Calculated properties

Q: What does DFT-r2SCAN give for Sc₄InN₅ (scandium indium nitride) [Immm] (+1.5% isotropic strain within the (001) plane)?
A: The atomic volume is 12 Å³/atom.